First-principles data

When Ga2Ge4O10(O2) (P-1) (temperature: 300, grain: 20) is calculated with Boltzmann equation in PET-OMAD, on a structure that the potential relaxed and DFT didn't, the mean lattice thermal conductivity at 300 K by the Boltzmann equation in a learned potential is 3.63 W/(m K), the lattice thermal conductivity in its best direction at 300 K by the Boltzmann equation in a learned potential is 6.24 W/(m K), the mean lattice thermal conductivity with one isotope of each element at 300 K by the Boltzmann equation in a learned potential is 3.65 W/(m K), the mean width of the phonons, as a share of their frequency, at 300 K by the Boltzmann equation in a learned potential is 4.66 %, the share of the lattice thermal conductivity that is tunnelling between modes at 300 K by the Boltzmann equation in a learned potential is 11.21 % and the share of the heat-carrying phonons' scattering that is by four-phonon collisions at 300 K by the Boltzmann equation in a learned potential is 16.4 %.
We ran the Boltzmann equation for a metal (on r2SCAN's electron-phonon coupling, with PBEsol's spin-orbit correction) on Hf2NbAl (Cmcm) and found that its mean free path of electrons at 300 K in r2SCAN, with any correction for spin-orbit coupling is 2.5 nm, its phonon-limited resistivity at 300 K is 89.10 μΩ cm, its resistivity at 300 K of a square wire 8 nm wide in r2SCAN, with any correction for spin-orbit coupling is 99.4 μΩ cm, its Drude lifetime of the electrons at 300 K in r2SCAN, with any correction for spin-orbit coupling is 7.7 fs, its ratio of the highest to the lowest resistivity by direction in r2SCAN, with any correction for spin-orbit coupling is 1.25 and its phonon-limited resistivity at 300 K along the best direction in r2SCAN, with any correction for spin-orbit coupling is 80.33 μΩ cm.
We ran r²SCAN on Ca5Si7 (Cmcm) and found that its ratio of the second-greatest to the greatest of the three principal plasma energies is 0.52, its share of sunlight that a flat surface absorbs is 53 %, its plasmonic quality −ε1/ε2 at 1064 nm is 0.30, its reflectance at 1064 nm is 64 % and its contrast of the reflectance between polarisations at 1064 nm is 11 points.
When MgHg4Te5 (I-4) (temperature: 300) is calculated with HSE, the lattice thermal conductivity in its best direction at 300 K by the Boltzmann equation in HSE06 is 1.10 W/(m K), the mean lattice thermal conductivity with one isotope of each element at 300 K by the Boltzmann equation in HSE06 is 1.08 W/(m K), the share of the heat-carrying phonons' scattering that is by four-phonon collisions at 300 K by the Boltzmann equation in HSE06 is 28.5 %, the free path beyond which half of the heat is carried at 300 K by the Boltzmann equation in HSE06 is 173.2 nm, the lattice thermal conductivity along a at 300 K by the Boltzmann equation in HSE06 is 1.10 W/(m K) and the lattice thermal conductivity along b at 300 K by the Boltzmann equation in HSE06 is 1.10 W/(m K).